First-principles data

* Ca2Au2AsSb [P3m1, No. 156]: r2SCAN elastic constant C33 60.56 GPa, elastic constant C44 23.92 GPa, Poisson's ratio (Hill average) 0.287, longitudinal speed of sound in a polycrystal 3.524 km/s, transverse speed of sound in a polycrystal 1.927 km/s, elastic Debye temperature 222.1 K
* CsRbH4N2 [Pm, No. 6]: HSE06 calculated smallest direct gap 3.378 eV
* NbAu4 [I4/m], -1.6% uniaxial strain along [001]: HSE06 density of states within about 0.2 eV of the Fermi level 0.648 states/eV per atom, energy relative to the unstrained cell 1.677 meV/atom, uniaxial stress, positive in tension -1.716 GPa
* CsBiSTe [R3m, No. 160]: DD-PBE0 calculated smallest direct gap 2.026 eV